Computed values

SiSn [Pnnm], (110) surface, 9.8 Å film, hydrogen-capped by mBEEF (remark: doubtful: it includes the strain energy of another functional's geometry) => surface energy relative to the bulk and H2 molecules 0.398 J/m²
Ge (110) [P4₂/mnm], d_slab = 9.2 Å, hydrogen termination by DFT (LDA) (remark: doubtful: it includes the strain energy of another functional's geometry) => surface energy relative to the bulk and H2 molecules 0.182 J/m²
SnGe₂ (110) [Imma], d_slab = 8.0 Å, hydrogen termination by r2SCAN+rVV10 (remark: doubtful: it includes the strain energy of another functional's geometry) => surface energy relative to the bulk and H2 molecules 0.473 J/m²
ordered Sn₀.₂₅Ge₀.₇₅ (100) [P2/m], d_slab = 13.6 Å, hydrogen termination by DFT-PBEsol (remark: doubtful: a label or description may not fit the structure that was computed) => surface energy relative to the bulk and H2 molecules 0.296 J/m²
SnGe5 [P21/m], (010) surface, 4.1 Å film, hydrogen-capped by DFT-PBEsol => surface energy relative to the bulk and H2 molecules 0.323 J/m²
ordered Sn₀.₅Ge₀.₅ (101̄0) [P6₃/mmc], d_slab = 11.2 Å, hydrogen termination by DFT-PBEsol => surface energy relative to the bulk and H2 molecules 0.370 J/m²